When an Ag-on-Mg substitution (Ag_Mg) (site 2 of 2) in orthorhombic magnesium orthovanadate (Mg3V2O8) (Cmce) (1 out of 6) is calculated with HSE06, the calculated maximum gap around the Fermi energy is 2.076 eV, the calculated HOMO-LUMO energy gap ΔEHL is 1.831 eV, the net spin magnetization integrated over the cell is 1 μ_B and the highest spin magnetic moment among all atomic sites is 0.535 μ_B. In the lab, undoped Mg3V2O8 (Cmce) shows an optical gap of 3.85 eV (fundamental absorption boundary, optical absorption).
We ran PBE0 on a Mo-on-Cd substitution (MoCd) in chalcopyrite cadmium silicon arsenide (1 out of 8) and found that its calculated HOMO-LUMO energy gap ΔEHL is 1.689 eV.
We ran LDA on orthorhombic N1 O2 Zr6 (Pnnm) and found that its calculated E_gap is 0.00 eV.
We ran r2SCAN on a (11-20)-oriented surface of rhombohedral Cd4 Hg1 S2 Se3 (R3m) (6.4 Å thick layer) and found that its mean nearest-neighbour (NN) spacing is 2.542 Å, its film thickness measured between the outermost atomic centers is 4.804 Å and its minimum nearest-neighbour distance is 2.470 Å.